Simulation summary

At the r2SCAN level, an In atom (bonded to 5 O at 2.09 to 2.24 Å) in amorphous In-Zn oxide (In:Zn = 2:1) (defect-free, quenched sample 3) (remark: such values missed their lab check, which had only other elements; a learned potential made the glass) shows a ¹¹⁵In quadrupolar coupling constant C_Q of 199 MHz and an asymmetry parameter of the nuclear quadrupole interaction of 0.55.

According to HSE06 on r2SCAN geometries, an In atom (bonded to 4 O and 1 H; to 5 O without the defect; 2.13 Å from the defect) at two interstitial H from a split H2 (charge 0; as one H on metal and a hydroxyl; the metals nearest to either H are In at 1.9 Å, In at 2.1 Å, In at 2.6 Å, In at 2.6 Å and In at 3.1 Å) in glassy In2O3 (remark: such values missed their lab check, which had only other elements; a learned potential made the glass; includes a lasting rearrangement of the glass; the sign means little, as η is near 1) has a ¹¹⁵In quadrupolar coupling constant C_Q of 283 MHz.

At the HSE06 on r2SCAN geometries level, an In atom (bonded to 5 O; 3.71 Å from the defect) at an O vacancy holding one H (charge +1; as H on metal; the missing O was bonded to 3 In and 1 Zn; nearest metals In at 2.1 Å, In at 2.2 Å, In at 2.6 Å, Zn at 3.3 Å and In at 3.4 Å) in amorphous indium zinc oxide with an atomic In:Zn ratio of 5:1 (remark: such values missed their lab check, which had only other elements; a learned potential made the glass; the sign means little, as η is near 1) shows a ¹¹⁵In quadrupolar coupling constant C_Q of 124 MHz.

At the r2SCAN level, an In atom (bonded to 5 O at 2.06 to 2.35 Å) in amorphous In-Ga oxide (In:Ga = 1:1) (defect-free, quenched sample 5) (remark: such values missed their lab check, which had only other elements; a learned potential made the glass) shows a ¹¹⁵In quadrupolar coupling constant C_Q of 139 MHz and an asymmetry parameter of the nuclear quadrupole interaction of 0.15.

According to r2SCAN, an In atom (bonded to 6 O; 3.69 Å from the defect) at interstitial H (charge -1; as a hydroxyl; nearest metals Zn at 2.2 Å, In at 2.4 Å, In at 2.6 Å, In at 2.8 Å and Ga at 3.3 Å) in amorphous In-Ga-Zn oxide (In:Ga:Zn = 2:3:1) (remark: such values missed their lab check, which had only other elements; a learned potential made the glass; metals trap two of the electrons, and in HSE06 such forms are almost never as stable as charge +1) has a ¹¹⁵In quadrupolar coupling constant C_Q of -188 MHz and an asymmetry parameter of the nuclear quadrupole interaction of 0.61.

At the r2SCAN level, an In atom (with a share of the trapped electrons; neighbours O at 2.20, 2.22, 2.23 and 2.48 Å; nearest metal Ga at 2.67 Å; 2.86 Å from the defect) at interstitial H (charge -1; as a hydroxyl; nearest metals In at 2.5 Å, In at 2.5 Å, Zn at 2.9 Å, In at 2.9 Å and Zn at 3.0 Å) in amorphous In-Ga-Zn-O (In:Ga:Zn = 2:1:3) (remark: such values missed their lab check, which had only other elements; a learned potential made the glass; metals trap two of the electrons, and in HSE06 such forms are almost never as stable as charge +1; includes a lasting rearrangement of the glass) shows a ¹¹⁵In quadrupolar coupling constant C_Q of 275 MHz and an asymmetry parameter of the nuclear quadrupole interaction of 0.26.

At the r2SCAN level, an In atom (bonded to 5 O and 1 H; to 6 O without the defect; 1.97 Å from the defect) at interstitial H (charge -1; as H on metal; nearest metals In at 1.9 Å, In at 2.0 Å, Ga at 3.2 Å, Ga at 3.2 Å and In at 3.5 Å) in amorphous In-Ga oxide (In:Ga = 1:2) (remark: such values missed their lab check, which had only other elements; a learned potential made the glass; usually not the lowest form at this charge; includes a lasting rearrangement of the glass) shows a ¹¹⁵In quadrupolar coupling constant C_Q of -132 MHz and an asymmetry parameter of the nuclear quadrupole interaction of 0.24.

At the r2SCAN level, an In atom (bonded to 6 O at 2.14 to 2.25 Å) in amorphous In-Ga-Zn-O (In:Ga:Zn = 10:1:1) (pristine structure from quench run 5) (remark: such values missed their lab check, which had only other elements; a learned potential made the glass) shows a ¹¹⁵In quadrupolar coupling constant C_Q of 74 MHz and an asymmetry parameter of the nuclear quadrupole interaction of 0.72.

According to HSE06 on r2SCAN geometries, an In atom (bonded to 5 O; to 6 O without the defect; 2.69 Å from the defect) at an O vacancy (charge +2; the missing O was bonded to 2 In, 1 Ga and 1 Zn; nearest metals Zn at 2.0 Å, Ga at 2.5 Å, In at 2.6 Å, In at 2.7 Å and Ga at 2.8 Å) in amorphous In-Ga-Zn-O (In:Ga:Zn = 2:1:2) (remark: such values missed their lab check, which had only other elements; a learned potential made the glass) has a ¹¹⁵In quadrupolar coupling constant C_Q of -216 MHz.

At the r2SCAN level, an In atom (bonded to 5 O at 2.05 to 2.21 Å) in amorphous In-Ga oxide (In:Ga = 2:1) (defect-free, quenched sample 7) (remark: such values missed their lab check, which had only other elements; a learned potential made the glass) shows a ¹¹⁵In quadrupolar coupling constant C_Q of 181 MHz and an asymmetry parameter of the nuclear quadrupole interaction of 0.73.

At the HSE06 on r2SCAN geometries level, an In atom (bonded to 5 O; 3.80 Å from the defect) at an O vacancy holding one H (charge +1; as H on metal; the missing O was bonded to 4 In; nearest metals In at 2.2 Å, In at 2.3 Å, In at 2.3 Å, In at 2.4 Å and In at 3.6 Å) in amorphous indium gallium oxide with an atomic In:Ga ratio of 3:1 (remark: such values missed their lab check, which had only other elements; a learned potential made the glass) shows a ¹¹⁵In quadrupolar coupling constant C_Q of -300 MHz.

At the r2SCAN level, an In atom (bonded to 5 O; to 6 O without the defect; 2.48 Å from the defect) at an O vacancy (charge +2; the missing O was bonded to 1 In, 2 Ga and 1 Zn; nearest metals Zn at 2.2 Å, Ga at 2.3 Å, Ga at 2.4 Å, In at 2.5 Å and Zn at 3.4 Å) in amorphous In-Ga-Zn-O (In:Ga:Zn = 3:1:2) (remark: such values missed their lab check, which had only other elements; a learned potential made the glass) shows a ¹¹⁵In quadrupolar coupling constant C_Q of 174 MHz and an asymmetry parameter of the nuclear quadrupole interaction of 0.61.

At the r2SCAN level, an In atom (bonded to 6 O; 3.80 Å from the defect) at an O vacancy (charge 0; the missing O was bonded to 4 In; nearest metals In at 1.8 Å, In at 2.0 Å, In at 2.4 Å, In at 2.7 Å and In at 3.6 Å) in amorphous In-Ga-Zn-O (In:Ga:Zn = 4:1:1) (remark: such values missed their lab check, which had only other elements; a learned potential made the glass; it may ionize in a larger cell) shows a ¹¹⁵In quadrupolar coupling constant C_Q of 113 MHz and an asymmetry parameter of the nuclear quadrupole interaction of 0.85.

According to HSE06 on r2SCAN geometries, an In atom (bonded to 5 O; to 6 O without the defect; 3.42 Å from the defect) at an O vacancy (charge 0; the missing O was bonded to 1 In and 2 Ga; nearest metals In at 1.4 Å, Ga at 1.5 Å, Ga at 2.5 Å, In at 3.4 Å and Ga at 3.6 Å) in amorphous indium gallium oxide with an atomic In:Ga ratio of 1:5 (remark: such values missed their lab check, which had only other elements; a learned potential made the glass) has a ¹¹⁵In quadrupolar coupling constant C_Q of 191 MHz.

At the r2SCAN level, an In atom (bonded to 5 O; 3.56 Å from the defect) at an O vacancy with one H 4.2 Å away (charge -1; as H on metal; the missing O was bonded to 2 In and 1 Zn; the metals nearest to the vacant site are In at 1.6 Å, In at 1.8 Å, Zn at 2.2 Å, Zn at 2.6 Å and In at 3.4 Å) in a-InGaZnO4 at a low density of 5.24 g/cm³ (remark: such values missed their lab check, which had only other elements; a learned potential made the glass; metals trap two of the electrons, and in HSE06 such forms are almost never as stable as charge +1) shows a ¹¹⁵In quadrupolar coupling constant C_Q of -398 MHz and an asymmetry parameter of the nuclear quadrupole interaction of 0.40.

At the r2SCAN level, an In atom (bonded to 6 O at 2.10 to 2.42 Å) in amorphous In-Ga-Zn-O (In:Ga:Zn = 5:1:3) (pristine structure from quench run 5) (remark: such values missed their lab check, which had only other elements; a learned potential made the glass) shows a ¹¹⁵In quadrupolar coupling constant C_Q of -166 MHz and an asymmetry parameter of the nuclear quadrupole interaction of 0.44.

According to HSE06 on r2SCAN geometries, an In atom (bonded to 6 O; to 5 O without the defect; 3.72 Å from the defect) at an O vacancy holding one H (charge -1; as H on metal; the missing O was bonded to 1 In, 2 Ga and 1 Zn; nearest metals Ga at 1.8 Å, In at 1.9 Å, Ga at 2.3 Å, Zn at 2.3 Å and Ga at 3.5 Å) in amorphous In-Ga-Zn oxide (In:Ga:Zn = 3:2:1) (remark: such values missed their lab check, which had only other elements; a learned potential made the glass; metals trap two of the electrons, and in HSE06 such forms are almost never as stable as charge +1) has a ¹¹⁵In quadrupolar coupling constant C_Q of 330 MHz.

According to HSE06 on r2SCAN geometries, an In atom (bonded to 6 O; 3.04 Å from the defect) at interstitial H (charge -1; as a hydroxyl; nearest metals In at 2.6 Å, Zn at 2.8 Å, In at 2.8 Å, In at 2.9 Å and In at 3.0 Å) in amorphous In-Ga-Zn oxide (In:Ga:Zn = 3:1:1) (remark: such values missed their lab check, which had only other elements; a learned potential made the glass; it may ionize in a larger cell; metals trap two of the electrons, and in HSE06 such forms are almost never as stable as charge +1; includes a lasting rearrangement of the glass; the sign means little, as η is near 1) has a ¹¹⁵In quadrupolar coupling constant C_Q of -136 MHz.

At the r2SCAN level, an In atom (with a share of the trapped electrons; neighbours O at 2.11, 2.16 and 2.39 Å; nearest metal In at 3.10 Å; 3.88 Å from the defect) at an O vacancy holding one H (charge -1; as H on metal; the missing O was bonded to 2 In and 2 Zn; nearest metals Zn at 1.9 Å, In at 2.1 Å, Zn at 2.4 Å, In at 2.5 Å and Zn at 2.9 Å) in amorphous indium zinc oxide with an atomic In:Zn ratio of 1:2 (remark: such values missed their lab check, which had only other elements; a learned potential made the glass; it may ionize in a larger cell; metals trap two of the electrons, and in HSE06 such forms are almost never as stable as charge +1; includes a lasting rearrangement of the glass) shows a ¹¹⁵In quadrupolar coupling constant C_Q of 318 MHz and an asymmetry parameter of the nuclear quadrupole interaction of 0.67.

According to r2SCAN, an In atom (bonded to 5 O; 3.13 Å from the defect) at interstitial H (charge -1; as H on metal; nearest metals Zn at 1.6 Å, Zn at 1.7 Å, In at 3.0 Å, Zn at 3.0 Å and In at 3.1 Å) in amorphous indium zinc oxide with an atomic In:Zn ratio of 1:3 (remark: such values missed their lab check, which had only other elements; a learned potential made the glass; the structure isn't a minimum in HSE06; usually not the lowest form at this charge) has a ¹¹⁵In quadrupolar coupling constant C_Q of -177 MHz and an asymmetry parameter of the nuclear quadrupole interaction of 0.81.

At the LAK on r2SCAN geometries level, an In atom (bonded to 6 O; 3.67 Å from the defect) at an O vacancy (charge +2; the missing O was bonded to 2 In and 2 Zn; nearest metals Zn at 2.1 Å, In at 2.3 Å, Zn at 2.5 Å, In at 3.0 Å and In at 3.6 Å) in amorphous indium zinc oxide with an atomic In:Zn ratio of 1:1 (remark: such values missed their lab check, which had only other elements; a learned potential made the glass; includes a lasting rearrangement of the glass) shows a ¹¹⁵In quadrupolar coupling constant C_Q of -76 MHz.